Calculated properties

Q: What does HLE17 give for the cesium chloride CsCl3 in R-3m, no. 166 (remark: doubtful)?
A: The m_h* (harmonic average over directions) is 3.229 mₑ.

Task: estimate the optB88-vdW result for the Sc-Ir-In compound ScIr2In in Fm-3m, no. 225.
Answer: theoretical electronic band gap 0.0 eV

Task: estimate the SCAN result for the La-Bi compound LaBi in P4/mmm, no. 123 (lattice fixed to that of LaSb).
Answer: electronic density of states near the Fermi level (within about 0.2 eV) 0.370 states/eV per atom

Task: estimate the vdW-DF result for B11 TiAu (+0.8% [001] uniaxial strain).
Answer: electronic density of states near the Fermi level (within about 0.2 eV) 0.545 states/eV per atom and average Fermi velocity 3.967 10⁵ m/s